Simulation summary

Calculations on the band of the scissor of NH2 bonded to Si (2 modes per cell) at the reacting site after the step N-H* + Mo(NtBu)2(NMe2)2 → N-Mo(NtBu)2(NMe2)* + HNMe2 on β-Si3N4(0001) with 6.0 NH2 and 6.0 NH per nm² (1.5 nm² cell) with DFT (PBEsol) (remark: not checked against measurements; the product may have lower forms) yield an I$_{IR}$ per cell (E ⊥ surface) of 34 km/mol.
Calculations on the band of the antisymmetric C-H stretch of CH3 bonded to Si (6 modes per cell) at the reacting site before the step O-SiMe3* + GaMe3 → O-GaMe2* + SiMe4 (earlier: SiMe3(NMe2) binds at O-H and loses NMe2 as HNMe2) on (101) surface of α-cristobalite SiO$_{2}$ with 4.9 Q³ silanols/nm² (simulation cell of 1.6 nm²) with rev-vdW-DF2 (remark: not checked against measurements) yield an I$_{IR}$ per cell (E ⊥ surface) of 14 km/mol.